Simulation summary

According to transition-state theory on rev-vdW-DF2//r2SCAN+rVV10 (no better than guessing on published processes), the initial uptake of MoCl5 after the inhibitor (dimethylamino)trimethylsilane (100 Pa; a full layer wherever it stays) on pristine Mo(110) compared to a-TiO2 with a surface OH density of 4.1 per nm² (under 10 Pa of precursor) (remark: this method missed its lab check on sticking probabilities; first steps on ideal surfaces, not a film's selectivity; one patch of a glass that a learned potential made; the limits are for a further step that takes 1 s or no time; this approach missed its lab check on selectivity; uptake on Mo(110) may be too high; uptake on TiO2 may be too high) has a lower limit of log10 of the uptake rate on Mo(110) over that on TiO2 (250 °C) of 9.0, a lower limit of log10 of the uptake rate on Mo(110) over that on TiO2 (400 °C) of 8.2, a upper limit of log10 of the uptake rate on Mo(110) over that on TiO2 (250 °C) of 10.5 and a upper limit of log10 of the uptake rate on Mo(110) over that on TiO2 (400 °C) of 9.3.